Computed values

lanthanum orthotantalate (LaTaO4) in P2/c, monoclinic, (010) surface, 17.0 Å film
functional: PBEsol
electron affinity (EA): 2.99 eV

BiScSTe2 in R3m, rhombohedral, 2D sheet, 1 layer
functional: PBEsol
remark: doubtful
electron affinity (EA): 4.89 eV

Cd6S3TeSe2 in P31m, trigonal, (10-10) surface, 6.5 Å film
functional: r²SCAN
electron affinity (EA): 3.87 eV

half-Heusler TiPtGe in F-43m, cubic, (110) surface, 12.5 Å film
functional: PBEsol
electron affinity (EA): 4.20 eV

wurtzite-derived magnesium germanium nitride, (010) surface, 13.3 Å film
functional: PBE
electron affinity (EA): 3.37 eV

Cs2KRbS6 in Cm, monoclinic, (010) surface, 15.3 Å film
functional: LDA
electron affinity (EA): 3.38 eV

alpha-ytterbium(II) hydride, (110) surface, 7.4 Å film
functional: PBEsol
remark: 4f levels left out
electron affinity (EA): 1.98 eV

GaAlN2, thin (100)-oriented layer, about 10 Å thick ({11-20} on the underlying hexagonal axes)
functional: TPSS
electron affinity (EA): 3.43 eV

InGaAl2N4 in I-4, (100) surface, 4.5 Å film
functional: r²SCAN
electron affinity (EA): 3.45 eV

HfGeO4 in I41/a, (001) surface, 10.5 Å film
functional: HSE06@PBE
electron affinity (EA): 3.26 eV

Ga2Al3P2As3 in Cm, (010) surface, 7.9 Å film
functional: PBEsol
electron affinity (EA): 4.29 eV

CaGaGeH in P3m1, trigonal, (11-20) surface, 4.2 Å film
functional: optB86b-vdW
electron affinity (EA): 3.61 eV

AlBN2 in Cm, monoclinic, (010) surface, 5.4 Å film
functional: HSE06@PBE
electron affinity (EA): 2.58 eV

stishovite (silicon(IV) oxide), (001) surface, 8.1 Å film
functional: PBE
electron affinity (EA): 4.41 eV
expt.: SiO2 (amorphous): electron affinity = 0.9 eV (300 K, approximate)

monoclinic InGaO3 in C2/m, (100) surface, 19.0 Å film
functional: PBE
electron affinity (EA): 4.81 eV

Al2BAs3 in P3m1, (11-20) surface, 5.8 Å film
functional: PBE
electron affinity (EA): 4.37 eV

NaLiAl2O4 in C2/m, monoclinic, (010) surface, 7.1 Å film
functional: r²SCAN
electron affinity (EA): 1.73 eV

AlInCO in P3m1, trigonal, (11-20) surface, 8.7 Å film
functional: PBEsol
electron affinity (EA): 4.71 eV

Ge2CO2 in I-4m2, tetragonal, 2D sheet, 5 layers
functional: PBEsol+D3(BJ)
electron affinity (EA): 5.91 eV

tetragonal tungstia in P4/ncc, tetragonal, (100) surface, 13.2 Å film
functional: r²SCAN
electron affinity (EA): 7.63 eV
expt.: WO3 (P21/c): electron affinity = 6.4 eV

SnSSe in C2/m, monoclinic, 2D sheet, 2 layers
functional: PBEsol+D3(BJ)
electron affinity (EA): 5.35 eV

wurtzite zinc monoxide in P6_3mc, hexagonal, (10-10) surface, 5.7 Å film
functional: PBE+D3
electron affinity (EA): 4.54 eV
expt.: electron affinity = 4.6 eV (single crystal, (10-10) face, sputtered and annealed, extrapolated to time zero after annealing, ARUPS)

BeSnAs2 in R3m, (11-20) surface, 4.0 Å film
functional: BLYP+D3(BJ)
electron affinity (EA): 4.00 eV

gallium monosulfide (GaS) in R-3m, rhombohedral, 2D sheet, 2 layers
functional: HSE06@PBE
electron affinity (EA): 3.59 eV